r²SCAN+U predicts that BiNi3O6 (space group R3) has a crystal density of 7.48 g/cm³, an energy relative to the most stable decomposition products of 39 meV atom⁻¹ and an electronic DOS g(E<sub>F</sub>) of 0.20 per eV per atom.